{"compound": "Y2OS2", "space_group": "P21/c", "system": "(001) surface, 10.1 Å film", "method": "HSE03", "computed energy gap [eV]": 3.39}
{"compound": "(001)-oriented orthorhombic CuSn2 surface", "space_group": "Pnma, no. 62", "system": "17.6 Å thick film", "method": "HISS+SOC", "computed energy gap [eV]": 0.00}
{"compound": "(10-11)-oriented trigonal Ce2N2Se surface", "space_group": "P-3m1, no. 164", "system": "15.1 Å thick film", "method": "HSE06", "computed energy gap [eV]": 1.60}
{"compound": "Y3NiIn5", "system": "(10-10) film, about 13 Å thick (on the ordered crystal's own axes), with Tl for the outermost In", "method": "HSE06", "computed energy gap [eV]": 0.00}